Computed values

- ordered Sn₀.₂Ge₀.₈ (space group I4̄m2, No. 119), Sb dopant on a Ge site (site 2 of 5), 12.5% Sb doping: vdW-DF2 N(E) within ~0.4 eV of EF 0.241 states/eV per atom
- Th₂Ga (space group I4/mcm, No. 140), Zn dopant on a Ga site, 1 in every 8 substituted: r2SCAN N(E) within ~0.4 eV of EF 0.979 states/eV per atom
- orthorhombic OsB₂ (space group Pmmn, No. 59): LAK N(E) within ~0.4 eV of EF 0.193 states/eV per atom
- Zr₃C₂ (space group R3̄c, No. 167), neutral Zr vacancy, calculated in a cell of 30 atoms: r2SCAN N(E) within ~0.4 eV of EF 0.565 states/eV per atom
- MoAlB MAB phase, Cl dopant on a B site, 1 in every 10 substituted: r2SCAN+D3(BJ) N(E) within ~0.4 eV of EF 0.245 states/eV per atom
- fcc Ir (space group Fm-3m): PBEsol N(E) within ~0.4 eV of EF 0.990 states/eV per atom
- PdPt3 (space group Pm-3m): r2SCAN (remark: doubtful) N(E) within ~0.4 eV of EF 1.441 states/eV per atom
- PtGe₂ (space group Pnnm, No. 58): LAK N(E) within ~0.4 eV of EF 0.362 states/eV per atom
- NbSSe (space group P3m1, No. 156), In dopant on a Nb site (site 1 of 4), 8.33% In doping: GFN1-xTB (tight binding) (remark: doubtful: it relaxed to a cell whose proportions differ from the given one's by over 8%) N(E) within ~0.4 eV of EF 0.966 states/eV per atom
- MgGePb₂N₄ (space group I4̄, No. 82), Ag dopant on a Ge site, 1 in every 4 substituted: r2SCAN+D3(BJ) N(E) within ~0.4 eV of EF 0.243 states/eV per atom
- L21 Ru₂FeSn, neutral Ru vacancy, calculated in a cell of 32 atoms: PBEsol N(E) within ~0.4 eV of EF 0.767 states/eV per atom, spin polarization near the Fermi level 26.06 %, total magnetic moment per cell 31.17 μB, highest spin moment of any atom 2.991 μB
- WSiC₂ (space group R3m, No. 160): LAK N(E) within ~0.4 eV of EF 0.361 states/eV per atom
- rutile-type IrO₂: optB88-vdW N(E) within ~0.4 eV of EF 0.473 states/eV per atom
- delta-TiH₂, N dopant on a H site, 1 in every 16 substituted: r2SCAN N(E) within ~0.4 eV of EF 0.387 states/eV per atom
- InAlAs2 (space group P-3m1): PBEsol N(E) within ~0.4 eV of EF 0.385 states/eV per atom
- Mo₂CuNiAl₈ (space group P4/mmm, No. 123), neutral Mo vacancy (next to 8 Al and 2 Ni), calculated in a cell of 24 atoms: AM05 N(E) within ~0.4 eV of EF 0.384 states/eV per atom
- TaWSi₂C₄ (space group P3m1, No. 156): revPBE N(E) within ~0.4 eV of EF 0.370 states/eV per atom
- ordered MoP₀.₅As₁.₅ (space group Cm, No. 8), Si dopant on an As site (site 1 of 3), 11.1% Si doping: r2SCAN N(E) within ~0.4 eV of EF 0.296 states/eV per atom
- Si2CGe (space group P3m1): PBE N(E) within ~0.4 eV of EF 0.233 states/eV per atom
- Co3Pt5GeSi7 (space group Pm): r2SCAN N(E) within ~0.4 eV of EF 0.231 states/eV per atom
- Mo₃AlC₂ (space group P6₃/mmc, No. 194), Pb dopant on an Al site, 25% Pb doping: r2SCAN N(E) within ~0.4 eV of EF 0.668 states/eV per atom
- TaSeS, sheet: PBEsol (remark: doubtful) N(E) within ~0.4 eV of EF 0.618 states/eV per atom
- delta-AuSn, Sb dopant on a Sn site, 1 in every 16 substituted: BLYP N(E) within ~0.4 eV of EF 0.352 states/eV per atom
- HfZrGe2S2 (space group P4mm), neutral Hf vacancy, 24-atom cell: PBEsol N(E) within ~0.4 eV of EF 0.222 states/eV per atom